Computed values

1. NbW5Mo6 [Immm]: r2SCAN unscreened Drude plasma frequency ħω_p 6.49 eV, minimum Drude plasma frequency over polarization directions 6.29 eV, lowest plasmon excitation energy 15.41 eV, Q_LSP (−ε′/ε″) at 633 nm 0.05, opaque-surface solar absorptance α_sol 36 %, daylight transmission at 10 nm thickness 18 %
2. Ni3Ir2 [R-3m]: r2SCAN unscreened Drude plasma frequency ħω_p 6.58 eV, Q_LSP (−ε′/ε″) at 633 nm 0.55, opaque-surface solar absorptance α_sol 26 %, daylight transmission at 10 nm thickness 14 %, avg. Im ε_inter for λ from 800 to 2500 nm 58
3. La2ScGa [P2_1/m]: r2SCAN unscreened Drude plasma frequency ħω_p 1.95 eV, minimum Drude plasma frequency over polarization directions 1.50 eV, lowest plasmon excitation energy 12.42 eV, Q_LSP (−ε′/ε″) at 633 nm 0.14, opaque-surface solar absorptance α_sol 39 %, daylight transmission at 10 nm thickness 20 %
4. Pd8SnSi2 [C2/m]: r2SCAN unscreened Drude plasma frequency ħω_p 5.16 eV, minimum Drude plasma frequency over polarization directions 4.08 eV, Q_LSP (−ε′/ε″) at 633 nm 0.21, opaque-surface solar absorptance α_sol 38 %, daylight transmission at 10 nm thickness 27 %, width of the photon-energy range with hyperbolic dispersion 0.00 eV